{"formula": "ordered CdSnS0.5Se1.5", "sg": "R3m", "xc": "hybrid DFT (HSE06)", "calculated smallest direct gap [eV]": 0.826}